Calculated properties

Within HSE06 on r²SCAN geometries, a Zn atom (bonded to 4 O at 1.95 to 2.05 Å) in indium zinc oxide (amorphous, 1 In per 5 Zn) (defect-free, quenched sample 2) (remark: such values missed their lab check; a learned potential made the glass) is found to have a C_Q (e²qQ/h) of ⁶⁷Zn of 22.0 MHz.
A Zn atom (bonded to 4 O; 3.94 Å from the defect) at interstitial H (charge +1; as a hydroxyl; nearest metals Zn at 2.3 Å, Zn at 2.5 Å, Ga at 2.5 Å, In at 2.9 Å and Ga at 3.0 Å) in amorphous phase of In-Ga-Zn-O with 1:1:2 cation stoichiometry was studied in HSE06 on r²SCAN geometries (remark: such values missed their lab check; a learned potential made the glass), where its C_Q (e²qQ/h) of ⁶⁷Zn equals -8.3 MHz.